Simulation summary

GaIn$_8$Mg$_6$ in No. 148 / r²SCAN / volume: 24.0 Å³ per atom
Pb$_5$SSe$_2$Te$_2$ in No. 71, neutral Se monovacancy, 30-site supercell, all Δμ = 0 relative to the elemental phases / rev-vdW-DF2 (remark: doubtful: it includes the strain energy of another functional's geometry) / defect formation energy: 2.40 eV
(11-20) Sc$_4$C$_2$SbTe surface in No. 187, thickness t = 6.9 Å / TM / ionization potential: 4.10 eV
φ-In$_2$Ag in No. 140 / PET-OMat-S (machine-learned potential) / bulk modulus: 50 GPa
Ta2W2MoS10 in Cm / N12 / density of states within about 0.4 eV of the Fermi level: 0.250 states/eV per atom
potassium chromium disulfide (KCrS$_2$) in No. 160 / r²SCAN / theoretical widest gap near the Fermi level: 1.819 eV / theoretical gap between filled and empty levels: 1.819 eV
CrHf$_2$Si$_2$ in No. 127, neutral O interstitial, 30-site supercell, all Δμ = 0 relative to the elemental phases / r²SCAN (remark: doubtful: it includes the strain energy of another functional's geometry) / defect formation energy: -4.39 eV
antiperovskite Sr$_3$NBi, Ge at the N position, sublattice concentration 1/7 / r²SCAN / substitution energy: 3.10 eV